Calculated properties

At the RPBE-D3//r2SCAN+rVV10 level, CO on amorphous HfO2 bearing 6.7 nm⁻² F (coverage 0.84 per nm², intact) (remark: not checked against measurements; one small patch, and a learned potential made the glass; the surface is metastable, as it has a lower form) shows an adsorbate binding energy Eb (more negative = stronger binding) of -0.47 eV.
At the HSE06-D3//r2SCAN+rVV10 level, NbCl5 adsorbed at the bare (-111) face of monoclinic ZrO2 (coverage 0.75 per nm², intact) (remark: not checked against measurements) shows an adsorbate binding energy Eb (more negative = stronger binding) of -3.71 eV.
According to RPA+rSE@PBEsol//r2SCAN+rVV10, GaMe3 adsorbed on amorphous SiO2 with 4.1 OH per nm² (coverage 0.69 per nm², intact) (remark: not checked against measurements; one small patch, and a learned potential made the glass; the surface is metastable, as it has a lower form) has an adsorbate binding energy Eb (more negative = stronger binding) of -0.73 eV.
According to rev-vdW-DF2, MoOCl4* on O-precovered Mo(110), 5.3 O nm⁻² (1.12 nm² cell) (remark: this method missed its lab check on clean surfaces; the layer rearranges into a higher form than its reference, and a lower one may exist; an adsorbed state may be short-lived; it may split as it lands) has an adsorption energy ΔE_ads (exothermic negative) of -4.96 eV and an adsorption energy relative to that on the clean surface (positive = destabilized) of 1.11 eV.
At the RPBE//rev-vdW-DF2 level, O2 adsorbed on Ru(0001) precovered with 1.9 (EtCp) per nm² (1.59 nm² cell) (remark: the same calculation in rev-vdW-DF2 missed its lab check on clean surfaces; an adsorbed state may be short-lived) shows an adsorption energy ΔE_ads (exothermic negative) of -1.56 eV.
At the rev-vdW-DF2//r2SCAN+rVV10 level, Si2Cl6 adsorbed on CH3-terminated Si(111), with one CH3 on each top Si atom (coverage 0.87 per nm², intact) (remark: not checked against measurements) shows an adsorbate binding energy Eb (more negative = stronger binding) of -0.36 eV.
At the rev-vdW-DF2//r2SCAN+rVV10 level, SiH4 adsorbed on hydroxylated MgO(111), with 13.1 bridging OH per nm² (coverage 1.09 per nm², intact) (remark: not checked against measurements) shows an adsorbate binding energy Eb (more negative = stronger binding) of -0.17 eV.
According to r2SCAN+rVV10, atomic F adsorbed on fluorinated α-Al2O3(0001), with 15.3 bridging F per nm² (coverage 0.73 per nm²) (remark: not checked against measurements; the gap nearly closes, so it's sensitive to the cell and method; a bond of the surface opens) has an adsorbate binding energy Eb (more negative = stronger binding) of -0.91 eV and an adsorption energy E_ads, with ½ E(F2) as the adsorbate reference of -0.05 eV.
At the rev-vdW-DF2//r2SCAN+rVV10 level, OH(ads) on β-Si3N4(0001), surface termination 6.0 NH2/nm² + 6.0 NH/nm² (coverage 0.67 per nm², intact) (remark: not checked against measurements; a self-trapped state could be lower; the gap nearly closes, so it's sensitive to the cell and method) shows an adsorbate binding energy Eb (more negative = stronger binding) of -1.25 eV.
At the HSE06-D3//r2SCAN+rVV10 level, AsH3/Ge(100)-(2×1)-H (one H bonded to each dimer atom) (coverage 0.78 per nm², intact) (remark: not checked against measurements) shows an adsorbate binding energy Eb (more negative = stronger binding) of -0.33 eV.
According to RPBE//rev-vdW-DF2, the CH3CH2CH2CH3 adsorbate on (021)-oriented C49 TiSi2 terminated by its Si plane (lattice constants a < c < b) (remark: the same calculation in rev-vdW-DF2 missed its lab check) has an adsorption energy ΔE_ads (exothermic negative) of 0.18 eV and an E_f (vs. CH4(g), H2(g)) of 2.56 eV.
At the RPBE-D3//r2SCAN+rVV10 level, atomic F adsorbed on fluorinated anatase TiO2(101), with 5.2 terminal F and 5.2 bridging F per nm² (coverage 0.86 per nm²) (remark: not checked against measurements) shows an adsorbate binding energy Eb (more negative = stronger binding) of -0.44 eV and an adsorption energy E_ads, with ½ E(F2) as the adsorbate reference of 0.54 eV.